First-principles data

formula & system & functional & remark & result \\
\hline
amorphous InGaZnO4 (cooled at 3 K/ps) & In atom (neighbours O at 2.10, 2.15, 2.15, 2.15, 2.21 and 2.52 Å; nearest metal Zn at 2.92 Å; 3.08 Å from the defect) at interstitial H (charge 0; as H on metal; nearest metals Zn at 1.8 Å, Zn at 2.1 Å, In at 2.6 Å, Zn at 2.8 Å and In at 3.1 Å) & HSE06 on r2SCAN geometries & a learned potential made the glass; the structure isn't a minimum in HSE06; this method's Ga and In couplings were 30 to 70% too small in two measured radicals; the isotropic part lacks core polarization; this form is never the stable one in HSE06 & ¹¹⁵In Fermi contact hyperfine coupling -20.3 MHz; smallest-magnitude eigenvalue of the In-115 hyperfine matrix -19.9 MHz; ¹¹⁵In HFCC (intermediate-magnitude principal component) -20.1 MHz; largest-magnitude principal value of the ¹¹⁵In hyperfine tensor -20.9 MHz \\
isolated neutral Rb–Zr atom pair & lowest electronic state found, relative to the separate atoms & scalar-relativistic ωB97M-V & not checked against measurements & interaction energy at a separation of 2.2 Å 2.092 eV; interaction energy at a separation of 2.4 Å 0.890 eV; interaction energy at a separation of 2.6 Å 0.268 eV; interaction energy at a separation of 2.8 Å -0.108 eV; interaction energy at a separation of 3 Å -0.343 eV \\
a 5-atom Rh cluster on Ru(0001) & lowest form found, unreacted with the surface & r2SCAN+rVV10 & this method missed its lab check; a larger cell may hold a lower, longer shape; the program warned about an electronic state & ΔE for detaching one adatom to infinite separation on the surface 0.79 eV \\
SiO$_2$/Si(001) & Si dangling bond (backed by three Si, a model of the Pb1 centre) near the interface, 0.6 Å into the Si from interface 2, total charge 0, reaction: Si-H + HF → Si-F + H2 & RPBE + transition-state theory with a kT/h prefactor & one path at one site in one model; the products have a lower arrangement; not checked against measurements & base-10 logarithm of the reverse rate constant (s⁻¹) including zero-point energy at 125 °C -9.4; base-10 logarithm of the reverse rate constant (s⁻¹) including zero-point energy at 400 °C 0.0 \\
H$_2$ adsorbate on the Al/Sc-terminated Al$_3$Sc(111) facet & - & r2SCAN+rVV10//rev-vdW-DF2 & the same calculation in rev-vdW-DF2 missed its lab check on binding energies & ΔG of adsorption at 200 °C and a pressure of 10 Pa, harmonic adsorbate model 0.64 eV; ΔG of adsorption at 300 °C and a pressure of 10 Pa, harmonic adsorbate model 0.82 eV; ΔG of adsorption at 400 °C and a pressure of 10 Pa, harmonic adsorbate model 1.00 eV \\
Si & Au–C defect pair (Au$_{\mathrm{Si}}$–C$_{\mathrm{i}}$), charge -2, spin 1/2, about Cs symmetry, nucleus: Si with 4 Si at 2.34 to 2.36 Å, 3.23 Å from the atom with the most spin, mean of 2 alike & DD-PBE0 on HSE06 geometries & another electronic state than HSE06's & local spin population from Voronoi analysis 0.007 electrons \\
Ca-doped m-Hf$_{0.5}$Zr$_{0.5}$O$_2$ (P21/c), 3.12 cat% Ca, with 1.56% compensating O vacancies & stress-free, one quasi-random Zr16Hf15CaO63 cell & r2SCAN+rVV10 & - & effective coordination number of oxygen 3.4; average first-shell bond length of O 2.135 Å \\
amorphous Si$_3$N$_4$ with 4.3×10¹⁴ cm⁻² NH$_2$ and 4.3×10¹⁴ cm⁻² NH & reaction N-H* + HfCp2Me2 → N-Hf(C5H5)Me2* + CpH (HfCp2Me2 = bis(cyclopentadienyl)dimethylhafnium), 1.16 nm² cell, gas at 10 Pa & transition-state theory on ωB97M-V//r2SCAN+rVV10 & r2SCAN+rVV10 missed its lab check on sticking probabilities; an approximate top, which may be no true saddle; its edge-sharing tetrahedra may be unusually reactive; one patch of a glass that a learned potential made; the slab has a lower form; with estimated vibrations & log10 of the site-normalized net reaction rate in s⁻¹ at 150 °C, with competing channels neglected -16.2; log10 of the site-normalized net reaction rate in s⁻¹ at 250 °C, with competing channels neglected -13.5; log10 of the site-normalized net reaction rate in s⁻¹ at 350 °C, with competing channels neglected -11.6; log10 of the site-normalized net reaction rate in s⁻¹ at 450 °C, with competing channels neglected -10.3 \\